When a Co$_2$PtNi$_8$(1 0 0) slab in C2/m (12.3 Å film) is calculated with HSE06, the calculated E$_{gap}$ is 0.00 eV.
When TiNi$_2$Cu in P4/mmm is calculated with HSE12, the calculated E$_{gap}$ is 0.00 eV.
When Cs$_2$Br$_2$ClF$_3$ in P3m1 is calculated with HSE06, the calculated E$_{gap}$ is 4.41 eV.
We ran HSE06 on K2Na2PdPtAs4 in C2/m (remark: doubtful: the k-points may have missed a band edge, or a crossing of bands) and found that its calculated E$_{gap}$ is 1.30 eV.
We ran LDA on low quartz (silicon dioxide) and found that its calculated E$_{gap}$ is 5.74 eV. Experiment gives SiO2 (P3221) a band gap of 9.0 eV (quartz, approximate).
We ran TPSS on a MgH$_2$OCl$_2$(1 0 0) slab in Pnma (13.2 Å film) and found that its calculated E$_{gap}$ is 5.24 eV.
We ran HSE06 on a Ti$_3$Ru$_2$(1 0 1) slab in P4/mmm (6.0 Å film) and found that its calculated E$_{gap}$ is 0.00 eV.
When an OsBiSe(0 0 1) slab in P2$_1$/c (12.0 Å film) is calculated with PBEsol, the calculated E$_{gap}$ is 0.00 eV.